DFT results

Crystal, Functional, Remark, Reaction threshold energy from thermochemistry at 0 K [eV]
gas-phase ion-pair formation e⁻ + GaCl2(NEt2) → GaCl(NEt2)⁺ + Cl⁻ + e⁻, B2GP-PLYP-D3(BJ)//ωB97X-D3(BJ), not checked against measurements, 7.51